Calculated properties

DFT-r2SCAN run on C2GeSi7 in Imm2, no. 44 finished: formation enthalpy = 0.3 eV atom⁻¹
PET-OMat-S (machine-learned potential) run on InAl4As4Sb in R3m, no. 160 finished: formation enthalpy = -0.3 eV atom⁻¹
SevenNet-l3i5+D3(BJ) (machine-learned potential) run on NaAgTiF6 in P312, no. 149 finished: formation enthalpy = -2.8 eV atom⁻¹
r2SCAN+rVV10 run on Y2NiPtC in P4/mmm, no. 123 finished: formation enthalpy = -0.8 eV atom⁻¹
r2SCAN+rVV10 run on BaPdBiO6 in P312, no. 149 finished: formation enthalpy = -1.2 eV atom⁻¹
DFT-r2SCAN run on InAl2P2N in Imm2, no. 44 finished: formation enthalpy = -0.7 eV atom⁻¹
BLYP run on TaRuSi in Cmcm, no. 63 (remark: doubtful: it includes the strain energy of another functional's geometry) finished: formation enthalpy = -0.3 eV atom⁻¹
SCAN run on La3MnSb in P4mm finished: formation enthalpy = -0.4 eV atom⁻¹
PET-OMAD-S (machine-learned potential) run on LuCuGe in P63mc, no. 186 finished: formation enthalpy = -0.7 eV atom⁻¹
DFT-r2SCAN run on Ti3WRu4 in P4/mmm, no. 123 finished: formation enthalpy = -0.6 eV atom⁻¹
DFT-PBEsol run on Zn3S2Se in Pmn21, no. 31 finished: formation enthalpy = -0.8 eV atom⁻¹
DFT (LDA) run on Sr3OSe2 in P-3m1, no. 164 (remark: doubtful: it includes the strain energy of another functional's geometry) finished: formation enthalpy = -2.3 eV atom⁻¹
DFT-HSE06 run on ScIrPdIn in I-4m2, no. 119 finished: formation enthalpy = -0.9 eV atom⁻¹
MACE-MPA-0 (machine-learned potential) run on CrMn2Ni in Fm-3m, no. 225 finished: formation enthalpy = 0.0 eV atom⁻¹
DFT-HSE06 run on In3BNP3 in Cm finished: formation enthalpy = 0.0 eV atom⁻¹
PET-OMAD-S (machine-learned potential) run on chalcopyrite MgGeSb2 finished: formation enthalpy = 0.0 eV atom⁻¹
DFT-r2SCAN run on BaAg2SiSTe3 in Cm, no. 8 finished: formation enthalpy = -0.7 eV atom⁻¹
optB88-vdW run on AlGa2AsO7 in Cm, no. 8 (remark: doubtful: it includes the strain energy of another functional's geometry) finished: formation enthalpy = -2.0 eV atom⁻¹
r2SCAN-L run on HfNi2Cu in I4/mmm finished: formation enthalpy = -0.4 eV atom⁻¹
DFT-PBEsol run on RhNi3Al4 in Im-3m, no. 229 finished: formation enthalpy = -0.7 eV atom⁻¹
DFT-HSE06 run on SrLaYAg in P4mm, no. 99 (remark: doubtful: it includes the strain energy of another functional's geometry) finished: formation enthalpy = -0.1 eV atom⁻¹
DFT (LDA) run on PdCu2 in P-3m1 finished: formation enthalpy = 0.0 eV atom⁻¹
DFT-PBEsol run on NaMgCuF6 in P312, no. 149 finished: formation enthalpy = -2.4 eV atom⁻¹
DFT-HSE06 run on VNbP2 in Pmc21 finished: formation enthalpy = -0.9 eV atom⁻¹
MACE-MPA-0 (machine-learned potential) run on Hf2N in P-3m1, no. 164 finished: formation enthalpy = -1.3 eV atom⁻¹
r2SCAN-L run on CaCu2O3 in Cmmm, no. 65 finished: formation enthalpy = -1.5 eV atom⁻¹
DFT-r2SCAN run on SrRh2Sb2 in P3221, no. 154 finished: formation enthalpy = -0.7 eV atom⁻¹
DFT-HSE06 run on Zr4CuZn in P4/mmm finished: formation enthalpy = -0.2 eV atom⁻¹
DFT-PBEsol run on Ta5WN6 in P-6, no. 174 finished: formation enthalpy = -1.1 eV atom⁻¹
SOGGA run on CdPb3S3Se in R3m, no. 160 finished: formation enthalpy = -0.3 eV atom⁻¹
mBEEF run on CuAlSiO4 in Imma, no. 74 finished: formation enthalpy = -2.3 eV atom⁻¹
LAK run on TaMo in Fd-3m, no. 227 finished: formation enthalpy = -0.1 eV atom⁻¹